Within DFT-r2SCAN, the (Zr$_{Si}$ + Na$_{i}$) complex in alpha-quartz SiO$_{2}$ (P3$_{2}$21) (remark: the host may rearrange around Zr_Si–Na_i(-1)) is found to have a (-/+) transition level above the valence band of 5.44 eV.

Within DFT-r2SCAN, the (010) surface of Mn5Fe (Cmmm) (ending in 2 Mn over MnFe) is found to have a specific surface energy of 1.68 J/m2.